Computed values

monoclinic Ga2O3, defect pair of Ga-site In and interstitial O, charge -1, spin 1/2, on the Ga site with 6 O at a mean 2.00 Å, about C1 symmetry, nucleus: Ga with 6 O at 1.85 to 2.10 Å, 3.36 Å from the atom with the most spin / HSE06 (remark: this charge is never the stable one; the isotropic part lacks core polarization) / A_iso(⁶⁹Ga): -26.8 MHz / Ga-69 dipolar hyperfine constant A_dip (A∥ = A_iso + 2A_dip): 0.51 MHz
GaN, defect pair of N-site F and Ga-site Li, charge +1, spin 1/2, about Cs symmetry, nucleus: Ga with 4 N at 1.94 to 1.95 Å, 4.39 Å from the atom with the most spin, mean of 2 alike / PBEsol on HSE06 geometries (remark: the isotropic part lacks core polarization) / A_iso(⁶⁹Ga): -9.90 MHz / Ga-69 dipolar hyperfine constant A_dip (A∥ = A_iso + 2A_dip): 1.06 MHz